Crystal; Symmetry; Functional; Site magnetic moment (max.) [μ_B]; μ_0M_s [T]; Lowest energy among non-FM spin configurations, referenced to FM [meV per magnetic atom]
Cl2 O1 V1; Imm2, no. 44; r2SCAN+U+rVV10; 0.73; 0.00; -3